DFT results

## Cu$_3$AgZn$_4$ (space group P4/mmm, #123)
r2SCAN results
average volume per atom: 13.2 Å^3/atom

## La$_4$AgGeO (space group Cmcm, #63)
r2SCAN results
principal component of the electric field gradient at the oxygen site: 4.54 ×10²¹ V/m²
EFG asymmetry parameter η at the O site: 0.01
unsigned quadrupole coupling constant (QCC) of O: 2.81 MHz
O NQR frequency ν$_{NQR}$ (highest line): 0.843 MHz